Crystal & Symmetry & Functional & Result \\
\hline
Rb2KUCl8 & P2/m, no. 10 & r2SCAN+U & electron mass (along [101]) 18 m_e \\
Y5O4(SeO3)2Cl3 & C2/m, no. 12 & r2SCAN & electron mass (along b) 0.92 m_e; electron mass (at 2° from c) 1.8 m_e; electron mass (at 2° from the normal to the bc plane) 20 m_e \\
C26H24N2NiO2S4 & P-1, no. 2 & r2SCAN+rVV10 & electron mass (at 17° from [110]) 14 m_e \\
C6H6AgNO4 & P21/c & r2SCAN+rVV10 & electron mass (along b) 1.0 m_e; electron mass (at 10° from c) 1.5 m_e; electron mass (at 10° from the normal to the bc plane) 3.2 m_e \\
TlCr3O8 & P-3, no. 147 & r2SCAN+U & electron mass (in the ab plane) 2.2 m_e; electron mass (along c) 6.2 m_e \\
Tl2Sr3Br8 & C2/m & r2SCAN+rVV10 & electron mass (along b) 0.43 m_e; electron mass (at 10° from the normal to the ab plane) 0.48 m_e; electron mass (at 10° from a) 0.88 m_e \\
SrAgPoF & P4/nmm, no. 129 & r2SCAN & electron mass (in the ab plane) 0.15 m_e; electron mass (along c) 0.26 m_e \\
Ti6CCl12 & P1, no. 1 & r2SCAN+U & electron mass (along c) 6.5 m_e \\
Na3Sc2InO6 & C2/m, no. 12 & r2SCAN & electron mass (along b) 0.46 m_e; electron mass (along a) 0.46 m_e; electron mass (normal to the ab plane) 0.61 m_e \\
InAsSe3 & Cmc21, no. 36 & r2SCAN+rVV10 & electron mass (along a) 0.15 m_e; electron mass (along b) 0.32 m_e; electron mass (along c) 0.57 m_e \\
CsTlTcCl6 & P-31c, no. 163 & r2SCAN+rVV10 & electron mass (in the ab plane) 13 m_e; electron mass (along c) 17 m_e \\
Cs6PbF8 & R-3 & r2SCAN & electron mass (in the ab plane) 1.1 m_e; electron mass (along c) 3.2 m_e \\